Simulation summary

r²SCAN+rVV10 run on Sn(100) [I4_1/amd]/CsAu(110) [Pm-3m] interface (remark: this method failed a lab check: work of separation) finished: work of separation = 0.623 J/m²
r²SCAN+rVV10 with HSE06 band edges run on ScF3(100) [Pm-3m] covered by YPd3(100) [Pm-3m] (remark: this method failed a lab check: a barrier's change between two metals on one substrate) finished: electron barrier = 1.32 eV, hole barrier = 7.48 eV
HSE06 with spin–orbit coupling run on Ge/InGaP (In content 37.5%) heterojunction, pseudomorphic on Hg0.1875Zn0.8125Se(110) finished: hole barrier from the first layer into the second = 0.941 eV, calculated first layer's gap = 0.404 eV, calculated second layer's gap = 1.60 eV
r²SCAN+rVV10 with HSE06 band edges run on HfO2(110) [Fm-3m] covered by Au(110) [Fm-3m] (remark: this method failed a lab check: a barrier's change between two metals on one substrate) finished: electron barrier = 2.78 eV, hole barrier = 2.65 eV; vs experimental value: Au on HfO2: Schottky barrier for electrons = 3.7 eV (ALD film on (100) Si, internal photoemission)
r²SCAN+rVV10 run on Co2AlSi2(01-11) [P-3m1]/Na2S(110) [Fm-3m] interface, coincidence cell 4 finished: shortest distance across = 2.42 Å, interface dipole = 2.13 eV
r²SCAN+rVV10 with HSE06 band edges run on CdS(110) [F-43m]/KH(100) [Fm-3m] interface finished: valence offset (film less substrate) = 1.35 eV, conduction offset (film less substrate) = -1.05 eV
r²SCAN+rVV10 with HSE06 band edges run on Ta2O5(110) [C2/c] covered by Be(10-10) [P6_3/mmc] (remark: this method failed a lab check: a barrier's change between two metals on one substrate) finished: electron barrier = 0.723 eV, hole barrier = 3.96 eV
HSE06 with spin–orbit coupling run on In0.6875Al0.3125As/In0.875Ga0.125As0.5625P0.4375 on In0.6875Ga0.3125As(001) finished: electron barrier from the first layer into the second = -0.206 eV, hole barrier from the first layer into the second = 0.00937 eV, calculated first layer's gap = 0.982 eV, calculated second layer's gap = 0.785 eV
r²SCAN+rVV10 run on MoO2(10-1) [P2_1/c]/AlInP2(100) [P-4m2] [zincblende (110)] interface finished: shortest distance across = 1.67 Å, interface dipole = -0.268 eV
HSE06 with spin–orbit coupling run on GaSb/In0.8125Ga0.1875As0.9375Sb0.0625 heterojunction, pseudomorphic on GaSb(001) finished: electron barrier from the first layer into the second = -0.857 eV, hole barrier from the first layer into the second = 0.446 eV, calculated first layer's gap = 0.589 eV, calculated second layer's gap = 0.179 eV
r²SCAN+rVV10 run on Ni(001) deposited on SrO-terminated SrTiO3(001) finished: spacing = 2.29 Å
r²SCAN+rVV10 run on AlF3(10-11) [R-3c]/TeO2(101) [P4_12_12] interface, coincidence cell 2 finished: work of separation = 0.936 J/m², shortest distance across = 1.82 Å, interface dipole = 3.48 eV
DFT-r2SCAN run on Ru3Ti/amorphous ZrO2 interface (remark: a learned potential made the glass; this method failed a lab check: effective work function on HfO₂) finished: effective work function = 4.28 eV
r²SCAN+rVV10 run on Dy(0001) [P6_3/mmc]/AlF3(0001) [R-3c] interface (remark: this method failed a lab check: work of separation) finished: work of separation = 2.21 J/m²
DFT-r2SCAN run on Nb2V [I4/mmm, no. 139], (105) surface plane finished: surface energy = 2.33 J/m²
DFT-r2SCAN run on Pt/amorphous Al2O3 interface (remark: a learned potential made the glass; this method failed a lab check: effective work function on HfO₂) finished: effective work function = 5.49 eV
r²SCAN+rVV10 run on ML PtSe2/Cr(100) (remark: the sheet didn't stay whole) finished: unrelaxed work of separation = 5.99 J/m², spacing = 1.67 Å, work function of the contact = 4.17 eV, change of vacuum level on adding the sheet = 1.35 eV
r²SCAN+rVV10 run on AsBaCdF [P4/nmm, no. 129] finished: magnetic moment = 0.00 μB per atom
r²SCAN+rVV10 run on YNi2(100) [Fd-3m]/Sb2S3(100) [Pnma] interface (remark: this method failed a lab check: work of separation) finished: work of separation = 3.03 J/m²
r²SCAN+rVV10 run on Cu3Au(111) [Pm-3m]/Mg4Ta2O9(0001) [P-3c1] interface finished: shortest distance across = 2.85 Å, interface dipole = 0.865 eV
r²SCAN+rVV10 run on Cmc21 Mg2PN3(100) on I-42d CuAlTe2(110) finished: work of separation = 0.656 J/m², shortest distance across = 1.87 Å, interface dipole = -1.85 eV
r²SCAN+rVV10 run on ZnS(111)B [F-43m]/Er2O2Se(0001) [P-3m1] interface, coincidence cell 2 finished: work of separation = 1.09 J/m², shortest distance across = 1.86 Å, interface dipole = -0.233 eV
r²SCAN+rVV10 with HSE06 band edges run on Si3N4(10-10) [P6_3/m]/Sb2Te3(0001) [R-3m] interface finished: valence offset (film less substrate) = -1.94 eV, conduction offset (film less substrate) = 3.63 eV
r²SCAN+rVV10 run on IrO2(110) [P4_2/mnm]/BaS3(001) [P-42_1m] interface finished: shortest distance across = 2.28 Å, interface dipole = 0.659 eV
r²SCAN+rVV10 with HSE06 band edges run on Rh(111) deposited on CdF2(111) finished: electron barrier = 0.848 eV
DFT-r2SCAN run on GaN covered by amorphous Al0.5Sn0.5O1.5N0.17 (remark: a learned potential made the glass) finished: insulator density = 4.80 g/cm³
r²SCAN+rVV10 run on Im-3m V(100) on P21/c As2Se3(010), fit 2 (remark: this method failed a lab check: work of separation) finished: work of separation = 4.11 J/m²
r²SCAN+rVV10 with HSE06 band edges run on Xe(100) [Fm-3m]/SrS(100) [Fm-3m] interface finished: valence offset (film less substrate) = -3.18 eV, conduction offset (film less substrate) = 0.374 eV
r²SCAN+rVV10 run on Au(111) deposited on β-gallia-type Ga2O3(100) (remark: this method failed a lab check: a work of adhesion's change between two substrates) finished: work of separation = 0.650 J/m², work of adhesion (at most twice the metal's surface energy) = 0.652 J/m², contact angle = 118 degrees
r²SCAN+rVV10 with HSE06 band edges run on SrF2(111) [Fm-3m]/RbDyS2(0001) [R-3m] interface (remark: 4f levels left out) finished: valence offset (film less substrate) = -6.86 eV, conduction offset (film less substrate) = -0.931 eV
r²SCAN+rVV10 run on TiN(100) [Fm-3m]/OsP2(101) [Pnnm] interface (remark: this method failed a lab check: work of separation) finished: work of separation = 1.79 J/m²
r²SCAN+rVV10 run on I-42d CuAlS2(101) on Fm-3m KBr(110), fit 2 finished: work of separation = 0.538 J/m², shortest distance across = 2.42 Å, interface dipole = 2.13 eV